PBEsol predicts that Fe6 Mn1 Pd1 Pt2 (P4mm, no. 99) (-0.5% uniaxial strain along [001]) has a mean strain normal to the load axis of 0.211 %. PBEsol predicts that C6 Si5 Sn1 (P3m1, no. 156) (-2% uniaxial strain along [1-100]) has a mean strain normal to the load axis of 0.341 %. PBE predicts that Pb2NbTiO6 (P4/mmm) (+2% uniaxial strain along [110]) has a mean strain normal to the load axis of -0.660 %. PBEsol gives Ge3 Sn1 (R3m, no. 160) (+2% uniaxial strain along [0001]) a mean strain normal to the load axis of -0.366 %. PBEsol gives Cu2FeSnSe4 (I-42m) (-0.5% uniaxial strain along [110]) a mean strain normal to the load axis of 0.180 %. r²SCAN predicts that tetragonal KNbO$_3$ (-1.5% uniaxial strain along [110]) has a mean strain normal to the load axis of 0.591 %. PBEsol predicts that Ba1 Mn1 Sb2 (I4/mmm, no. 139) (+1.5% uniaxial strain along [110]) has a mean strain normal to the load axis of -0.404 %. PBE predicts that beta-Ge$_3$N$_4$ (-1% uniaxial strain along [0001]) has a mean strain normal to the load axis of 0.195 %. PBE predicts that Ti$_5$Al$_2$C$_3$ MAX phase (-0.5% uniaxial strain along [0001]) has a mean strain normal to the load axis of 0.082 %. r²SCAN gives Cd2GeSiO6 (R3) (+1.6% uniaxial strain along [0001]) a mean strain normal to the load axis of -0.316 %. PBE gives HgZnS2 (P3m1) (-0.8% uniaxial strain along [0001]) a mean strain normal to the load axis of 0.248 %. PBE predicts that AlB2-type MgB$_2$ (P6/mmm, no. 191) (+3% uniaxial strain along [1-100]) has a mean strain normal to the load axis of -0.335 %.